DFT results

Compound; Space group; Case; Functional; Remark; Surface energy per unit area [J/m2]
AlB2-type yttrium diboride; -; (10-11) surface, 20.5 Å thin film; LDA; doubtful: it includes the strain energy of another functional's geometry; 2.02
BaPdGa; P2₁3; (001) surface, 10.2 Å thin film; SevenNet-0 (machine-learned potential); -; 0.47
In₂TiF₆; C2/m; (010) surface, 11.3 Å thin film; r²SCAN; -; 0.15
potassium monouranate (K₂UO₄); I4/mmm; (001) surface, 19.8 Å thin film; r2SCAN+D3(BJ)-ATM; -; 0.32
Hf2AlB6; P6/mmm; (10-10) surface, 4.6 Å film; PET-OMat-S (machine-learned potential); -; 3.05
half-Heusler TiRhSb; F-43m; (110) surface, 8.6 Å film; BEEF-vdW; -; 1.51
YRe₄Si₂; P4₂/mnm; (001) surface, 4.1 Å thin film; HSE12s; doubtful: it includes the strain energy of another functional's geometry; 3.13
ordered In₀.₅Al₀.₅S; C2; (100) surface, 5.0 Å thin film; optB88-vdW; doubtful: it includes the strain energy of another functional's geometry; 0.29
ZnInAsSe; R3m; (11-20) surface, 16.7 Å thin film; LDA; doubtful: it includes the strain energy of another functional's geometry; 0.58
WRh₄Pt₄; I4/mmm; (110) surface, 11.5 Å thin film; rMS-RPBEl; doubtful: it includes the strain energy of another functional's geometry; 2.26
iron(II) sulphate (FeSO₄); Pmn2₁; (100) surface, 8.9 Å thin film; GAM; "not the ground state; doubtful: it includes the strain energy of another functional's geometry"; 0.34
BaGa₃; P6₃/mmc; (10-11) surface, 14.5 Å thin film; PET-OMat-S (machine-learned potential); -; 0.49